Calculated properties

formula  system  functional  remark  result
aqueous equilibrium [CoCl3(H2O)3]⁻ ⇌ [CoCl3(OH)]²⁻ + 2 H2O + H⁺  -  LC-ωPBE-D3(BJ)/SMD//B3LYP-D4 with no outer waters and a literature proton hydration energy  the same calculation in ωB97M-V/SMD missed its lab check; the method's mean absolute error on like measurements is 4.1 log units  pKa at 25 °C 6.3
acid dissociation equilibrium C$_{10}$H$_{16}$N$_{2}$O$_{8}$ ⇌ H⁺ + C$_{10}$H$_{15}$N$_{2}$O$_{8}$⁻ in aqueous solution  ligand, in any protonation state: ethylenediaminetetraacetate  r2SCAN-D4/SMD//B3LYP-D4 with 12 explicit outer waters  the method's mean absolute error on like measurements is 2.0 log units  pKa at 25 °C -0.4
[Al(NH$_{2}$OH)(H$_{2}$O)$_{5}$]3+ = [Al(NH$_{2}$OH)(OH)(H$_{2}$O)$_{4}$]2+ + H+ (aqueous)  ligand, in any protonation state: hydroxylamine  ωB97M-V/C-PCM//B3LYP-D4 with no outer waters and a literature proton hydration energy  the same calculation in ωB97M-V/SMD missed its lab check  pKa at 25 °C -9.8
the aqueous equilibrium [Bi(C3H4N2)(H2O)7]³⁺ ⇌ [Bi(C3H4N2)(OH)(H2O)4]²⁺ + 2 H2O + H⁺  ligand, in any protonation state: pyrazole  r2SCAN-D4/SMD//B3LYP-D4 with no outer waters and a literature proton hydration energy  the same calculation in ωB97M-V/SMD missed its lab check; the method's mean absolute error on like measurements is 4.0 log units  pKa at 25 °C -1.8
deprotonation of [In(C$_{6}$H$_{5}$O$_{7}$)(H$_{2}$O)$_{3}$] to [In(C$_{6}$H$_{5}$O$_{7}$)(OH)(H$_{2}$O)$_{2}$]⁻ and H⁺ in aqueous solution  ligand, in any protonation state: citrate  LC-ωPBE-D3(BJ)/SMD//B3LYP-D4 with no outer waters and a literature proton hydration energy  the same calculation in ωB97M-V/SMD missed its lab check; the method's mean absolute error on like measurements is 4.1 log units  pKa at 25 °C 5.9
acid dissociation [RuO$_{2}$(OH)(H$_{2}$O)$_{2}$]⁺ ⇌ [RuO(OH)$_{4}$] + H⁺ in water  -  r2SCAN-D4/SMD//B3LYP-D4 with 12 explicit outer waters  the same calculation in ωB97M-V/SMD missed its lab check; the method's mean absolute error on like measurements is 2.6 log units; a closed shell was kept, though an open one is lower; a structure keeps a stray imaginary mode  pKa at 25 °C -1.4
the aqueous equilibrium [CdCl2(H2O)4] ⇌ [CdCl2(OH)(H2O)2]⁻ + H2O + H⁺  -  ωB97M-V/SMD//B3LYP-D4 with 12 explicit outer waters  this method missed its lab check; the method's mean absolute error on like measurements is 1.6 log units  pKa at 25 °C 9.3; standard Gibbs energy of reaction at 25 °C 53.1 kJ/mol
the aqueous equilibrium [CrO2F(OH)] ⇌ [CrO3F]⁻ + H⁺  -  r2SCAN-D4/SMD//B3LYP-D4 with no outer waters and a literature proton hydration energy  the same calculation in ωB97M-V/SMD missed its lab check; the method's mean absolute error on like measurements is 4.0 log units  pKa at 25 °C -7.7
deprotonation of [Co(C$_{3}$H$_{2}$O$_{4}$)(H$_{2}$O)$_{4}$] to [Co(C$_{3}$H$_{2}$O$_{4}$)(OH)(H$_{2}$O)$_{3}$]⁻ and H⁺ in aqueous solution  ligand, in any protonation state: malonate  LC-ωPBE-D3(BJ)/SMD//B3LYP-D4 with no outer waters and a literature proton hydration energy  the same calculation in ωB97M-V/SMD missed its lab check; the method's mean absolute error on like measurements is 4.1 log units  pKa at 25 °C 14.2
dissociation of [Si(H$_{2}$SiO$_{4}$)(OH)$_{3}$]⁻ into [SiO(H$_{2}$SiO$_{4}$)(OH)$_{2}$]²⁻ and H⁺ in water  ligand, in any protonation state: silicate  LC-ωPBE-D3(BJ)/SMD//B3LYP-D4 with no outer waters and a literature proton hydration energy  the same calculation in ωB97M-V/SMD missed its lab check; the method's mean absolute error on like measurements is 4.1 log units  pKa at 25 °C 17.9
acid dissociation equilibrium H$_{3}$PO$_{2}$ ⇌ H⁺ + H$_{2}$PO$_{2}$⁻ in aqueous solution  ligand, in any protonation state: hypophosphite  ωB97M-V/SMD//B3LYP-D4 with 12 explicit outer waters  the method's mean absolute error on like measurements is 1.1 log units  pKa at 25 °C 1.9; standard Gibbs energy of reaction at 25 °C 10.8 kJ/mol
acid dissociation [PdCl(H$_{2}$O)$_{3}$]⁺ ⇌ [PdCl(OH)(H$_{2}$O)$_{2}$] + H⁺ in water  -  LC-ωPBE-D3(BJ)/SMD//B3LYP-D4 with no outer waters and a literature proton hydration energy  the same calculation in ωB97M-V/SMD missed its lab check; the method's mean absolute error on like measurements is 4.1 log units  pKa at 25 °C 3.0
acid dissociation [Ge(OH)(H$_{2}$O)$_{2}$]⁺ ⇌ [Ge(OH)$_{2}$(H$_{2}$O)] + H⁺ in water  -  PBE0-D3(BJ)/SMD//B3LYP-D4 with 12 explicit outer waters  the same calculation in ωB97M-V/SMD missed its lab check; the method's mean absolute error on like measurements is 2.2 log units  pKa at 25 °C -0.2
the aqueous equilibrium [Co(NH3)3(H2O)3]³⁺ ⇌ [Co(NH3)3(OH)(H2O)2]²⁺ + H⁺  -  LC-ωPBE-D3(BJ)/SMD//B3LYP-D4 with no outer waters and a literature proton hydration energy  the same calculation in ωB97M-V/SMD missed its lab check; the method's mean absolute error on like measurements is 4.1 log units; a species may have a lower form  pKa at 25 °C 1.5
the aqueous equilibrium C4H6O6 ⇌ C4H5O6⁻ + H⁺  ligand, in any protonation state: L-tartrate  LC-ωPBE-D3(BJ)/SMD//B3LYP-D4 with no outer waters and a literature proton hydration energy  the same calculation in ωB97M-V/SMD missed its lab check; the method's mean absolute error on like measurements is 3.8 log units  pKa at 25 °C 4.3
the aqueous equilibrium [FeCl2(H2O)4] ⇌ [FeCl2(OH)(H2O)]⁻ + 2 H2O + H⁺  -  PBE0-D3(BJ)/SMD//B3LYP-D4 with no outer waters and a literature proton hydration energy  the same calculation in ωB97M-V/SMD missed its lab check; the method's mean absolute error on like measurements is 4.1 log units  pKa at 25 °C 7.2
the aqueous equilibrium C2HO4⁻ ⇌ C2O4²⁻ + H⁺  ligand, in any protonation state: oxalate  DLPNO-CCSD(T)/CBS//B3LYP-D4 plus ωB97M-V/SMD solvation with no outer waters and a literature proton hydration energy  the same calculation in ωB97M-V/SMD missed its lab check; the method's mean absolute error on like measurements is 3.2 log units  pKa at 25 °C 10.3
[Ti(OH)$_{3}$(H$_{2}$O)$_{3}$] = [Ti(OH)$_{4}$(H$_{2}$O)]⁻ + H$_{2}$O + H⁺ in water  -  PBE0-D3(BJ)/SMD//B3LYP-D4 with no outer waters and a literature proton hydration energy  the same calculation in ωB97M-V/SMD missed its lab check; the method's mean absolute error on like measurements is 4.1 log units  pKa at 25 °C 10.7
the aqueous equilibrium [Ti(C6H4O2)(OH)2(H2O)2] ⇌ [Ti(C6H4O2)(OH)3(H2O)]⁻ + H⁺  ligand, in any protonation state: catecholate  DLPNO-CCSD(T)/CBS//B3LYP-D4 plus ωB97M-V/SMD solvation with no outer waters and a literature proton hydration energy  the same calculation in ωB97M-V/SMD missed its lab check; the method's mean absolute error on like measurements is 4.4 log units  pKa at 25 °C 5.3
aqueous equilibrium C6H20N4²⁺ ⇌ C6H19N4⁺ + H⁺  ligand, in any protonation state: triethylenetetramine  PBE0-D3(BJ)/SMD//B3LYP-D4 with no outer waters and a literature proton hydration energy  the same calculation in ωB97M-V/SMD missed its lab check; the method's mean absolute error on like measurements is 3.8 log units  pKa at 25 °C 9.6
acid dissociation equilibrium CH$_{4}$S ⇌ H⁺ + CH$_{3}$S⁻ in aqueous solution  ligand, in any protonation state: methanethiolate  r2SCAN-D4/SMD//B3LYP-D4 with no outer waters and a literature proton hydration energy  the same calculation in ωB97M-V/SMD missed its lab check; the method's mean absolute error on like measurements is 3.4 log units  pKa at 25 °C 21.2
[Sb(H$_{2}$PO$_{4}$)(OH)$_{2}$(H$_{2}$O)$_{2}$] = [Sb(HPO$_{4}$)(OH)$_{2}$(H$_{2}$O)]⁻ + H$_{2}$O + H⁺ in water  ligand, in any protonation state: phosphate  ωB97M-V/SMD//B3LYP-D4 with no outer waters and a literature proton hydration energy  this method missed its lab check; the method's mean absolute error on like measurements is 4.1 log units  pKa at 25 °C 2.1; standard Gibbs energy of reaction at 25 °C 11.7 kJ/mol
H⁺ release in aqueous medium ([Ge(H$_{3}$SiO$_{4}$)(OH)$_{3}$] + H$_{2}$O ⇄ [Ge(H$_{3}$SiO$_{4}$)(OH)$_{4}$]⁻ + H⁺)  ligand, in any protonation state: silicate  ωB97M-V/C-PCM//B3LYP-D4 with no outer waters and a literature proton hydration energy  the same calculation in ωB97M-V/SMD missed its lab check  pKa at 25 °C 6.3
[Co(C$_{3}$H$_{4}$N$_{2}$)(H$_{2}$O)$_{5}$]3+ = [Co(C$_{3}$H$_{3}$N$_{2}$)(H$_{2}$O)$_{5}$]2+ + H+ (aqueous)  ligand, in any protonation state: imidazole  ωB97M-V/SMD//B3LYP-D4 with 12 explicit outer waters  this method missed its lab check; the method's mean absolute error on like measurements is 1.6 log units; a ligand is largely a radical, so the oxidation state is only formal; a species may have a lower form  pKa at 25 °C -4.0; standard Gibbs energy of reaction at 25 °C -22.5 kJ/mol
acid dissociation equilibrium C$_{2}$H$_{5}$NO$_{2}$ ⇌ H⁺ + C$_{2}$H$_{4}$NO$_{2}$⁻ in aqueous solution  ligand, in any protonation state: glycinate  PBE0-D3(BJ)/SMD//B3LYP-D4 with no outer waters and a literature proton hydration energy  the same calculation in ωB97M-V/SMD missed its lab check; the method's mean absolute error on like measurements is 3.8 log units  pKa at 25 °C 12.1
the aqueous equilibrium [MoO2Cl(OH)(H2O)2] ⇌ [MoO3Cl]⁻ + 2 H2O + H⁺  -  ωB97M-V/SMD//B3LYP-D4 with no outer waters and a literature proton hydration energy  this method missed its lab check; the method's mean absolute error on like measurements is 4.1 log units  pKa at 25 °C -4.5; standard Gibbs energy of reaction at 25 °C -26.0 kJ/mol
reaction [Pd(H$_{2}$O)$_{4}$]²⁺ ⇌ [Pd(OH)(H$_{2}$O)$_{3}$]⁺ + H⁺ in aqueous solution  -  ωB97M-V/C-PCM//B3LYP-D4 with no outer waters and a literature proton hydration energy  the same calculation in ωB97M-V/SMD missed its lab check  pKa at 25 °C -7.2
aqueous equilibrium [Ce(NH2OH)(H2O)7]³⁺ ⇌ [Ce(NH2O)(H2O)6]²⁺ + H2O + H⁺  ligand, in any protonation state: hydroxylamine  LC-ωPBE-D3(BJ)/SMD//B3LYP-D4 with no outer waters and a literature proton hydration energy  the same calculation in ωB97M-V/SMD missed its lab check; the method's mean absolute error on like measurements is 4.1 log units  pKa at 25 °C 5.9
acid dissociation [VOF$_{2}$(H$_{2}$O)$_{3}$]⁺ ⇌ [VOF$_{2}$(OH)(H$_{2}$O)$_{2}$] + H⁺ in water  -  PBE0-D3(BJ)/SMD//B3LYP-D4 with 12 explicit outer waters  the same calculation in ωB97M-V/SMD missed its lab check; the method's mean absolute error on like measurements is 2.2 log units; a species may have a lower form  pKa at 25 °C 0.4
reaction [CoF(H$_{2}$O)$_{5}$]²⁺ ⇌ [CoF(OH)(H$_{2}$O)$_{4}$]⁺ + H⁺ in aqueous solution  -  ωB97M-V/SMD//B3LYP-D4 with 12 explicit outer waters plus a DLPNO-CCSD(T) correction found without them  the same calculation in ωB97M-V/SMD missed its lab check; the method's mean absolute error on like measurements is 1.9 log units  pKa at 25 °C 1.9
the aqueous equilibrium [Ge(C2H4NO2)(OH)4]⁻ + H2O ⇌ [Ge(C2H4NO2)(OH)5]²⁻ + H⁺  ligand, in any protonation state: glycinate  LC-ωPBE-D3(BJ)/SMD//B3LYP-D4 with no outer waters and a literature proton hydration energy  the same calculation in ωB97M-V/SMD missed its lab check; the method's mean absolute error on like measurements is 4.1 log units  pKa at 25 °C 21.7
aqueous equilibrium [ZnF3(H2O)2]⁻ ⇌ [ZnF3(OH)]²⁻ + H2O + H⁺  -  r2SCAN-D4/SMD//B3LYP-D4 with no outer waters and a literature proton hydration energy  the same calculation in ωB97M-V/SMD missed its lab check; the method's mean absolute error on like measurements is 4.0 log units  pKa at 25 °C 11.3